{"compound": "a-InGaZnO4", "system": "O atom (bonded to 2 In and 2 Zn; 3.70 Å from the defect) at interstitial H (charge +1; as a hydroxyl; nearest metals Ga at 2.3 Å, In at 2.6 Å, Ga at 2.6 Å, Zn at 2.7 Å and Ga at 2.9 Å)", "method": "r²SCAN", "remark": "not checked against measurements; a learned potential made the glass; without the cell's charged background, about 0.2 eV higher per unit of positive charge; with the core hole its sign may differ", "O 1s XPS binding energy shift (initial-state approximation) referenced to the mean of all O sites in the defect-free film [eV]": 0.38, "initial-state O 1s core-level binding energy shift relative to the same atom in the defect-free structure [eV]": 0.16}